According to HSE06+D3, tetragonal CdIn2GeP4 [I-42m, tetragonal] has an average volume per atom of 23.2 Å3/atom. According to revTPSS, trigonal HfAl4C4 [P-3m1, trigonal] has an average volume per atom of 11.7 Å3/atom. According to r²SCAN, tetragonal La16CuSi11 [P-4, tetragonal] has an average volume per atom of 28.9 Å3/atom. At the r²SCAN level, Cu3Ag4 [I4/mmm] shows an average volume per atom of 14.8 Å3/atom. At the r2SCAN+rVV10 level, monoclinic In3AsP2 [Cc, monoclinic] shows an average volume per atom of 26.3 Å3/atom. At the r²SCAN level, tetragonal CuGa2AsSe2 [I-4m2, tetragonal] shows an average volume per atom of 22.1 Å3/atom. At the r²SCAN level, trigonal HgSb2O6 [P-31m, trigonal] shows an average volume per atom of 13.3 Å3/atom. At the r2SCAN+D4 level, rhombohedral Ho2SeI2 [R-3m, rhombohedral] shows an average volume per atom of 31.0 Å3/atom.